Li3OsO4(0 1 0) surface (#13) was studied in learned potential, on a structure that it relaxed and DFT didn't, where its H adsorption energy from a machine-learned potential (structure relaxed with the same potential) equals -0.76 eV.
Mo2P3(0001) surface (#187) was studied in PET-MAD, on a structure that it relaxed and DFT didn't, where its H adsorption energy from a machine-learned potential (structure relaxed with the same potential) equals -0.73 eV.